Computed values

AgAlSe2 in R-3m, No. 166 by DFT-PBEsol => theoretical band gap 0.88 eV; vs measured: AgAlSe2 (chalcopyrite, I-42d): band gap 2.55 eV